First-principles data

When trigonal Mn₂OsC₆As₆ (P3̄1m) is calculated with GGA-PBEsol, the lowest q = 0 optical phonon frequency ν_opt (minus sign if imaginary) is 23.37 cm-1.

We ran rVV10 on monoclinic MoSTe (C2/m) and found that its volume is 23 Å3/atom.

We ran GGA-PBEsol on In2GeSTe2 (P3m1) and found that its K0 is 50 GPa.

We ran GGA-PBEsol on tetragonal ZnSc₂InN (P4/mmm) and found that its electron-phonon resistivity at 300 K is 36 uOhm cm.

When Pb5SnTe6 (C2/m) (+2.25% biaxial strain in the (100) plane) is calculated with HSE, the unit-cell edge length a is 7.815 Å, the lattice parameter b is 14.07 Å, the lattice constant c is 8.131 Å, the D_calc is 7.602 g/cm^3, the mean NN distance is 3.246 Å and the minimum distance from Te to its nearest neighbors is 3.226 Å.

When antiperovskite Li₃SeH is calculated with HSE, the volume is 12 Å3/atom.

When cubic V₃Te (Pm3̄m) is calculated with HISS, the density of electronic states g(E) within roughly 0.2 eV on either side of the Fermi level is 0.436 states/eV per atom and the mean magnitude of the group velocity on the Fermi surface is 4.003 10⁵ m/s.

When BaMg4O5 (C2/m) is calculated with DFT-LDA (remark: doubtful), the CBM effective mass is 0.38 mₑ.

We ran HSE on orthorhombic Cu₃VS₂Te₂ (Cmm2) and found that its calculated Eg (direct) is 1.602 eV.

When rhombohedral Ga₇P₃As₂Sb₂ (R3m) ([112̄0]–[0001] shear strain: +2.4%) is calculated with r²SCAN (remark: without LO-TO splitting), the highest phonon wavenumber at q = 0 (without LO–TO splitting) is 365 cm-1.

We ran PET-MAD-S 1.6 (machine-learned potential) on tetragonal AgAuSn (I4mm) and found that its lowest q = 0 optical phonon frequency ν_opt (minus sign if imaginary) is 68.58 cm-1.

We ran HSE on monoclinic HfSn₂PtS₈ (C2/m) (-3% (100) biaxial strain) (remark: without LO-TO splitting) and found that its highest phonon wavenumber at q = 0 (without LO–TO splitting) is 350 cm-1.

We ran r²SCAN on orthorhombic VAu (Pmma) and found that its volume is 15 Å3/atom.

When monoclinic ordered In₀.₂₅Al₀.₇₅P (Cm) is calculated with r²SCAN, the D_calc is 3.054 g/cm^3, the mean NN distance is 2.384 Å, the unit-cell edge length a is 13.09 Å, the lattice parameter b is 3.945 Å, the lattice constant c is 6.836 Å and the β (conventional cell) is 100.0 deg.

When HfTi2AlB (P4/mmm) is calculated with r²SCAN, the lowest q = 0 optical phonon frequency ν_opt (minus sign if imaginary) is 164.0 cm-1.

When tetragonal Cu₃AgCl₄ (I4̄2m) is calculated with r²SCAN (remark: without LO-TO splitting), the highest phonon wavenumber at q = 0 (without LO–TO splitting) is 244 cm-1.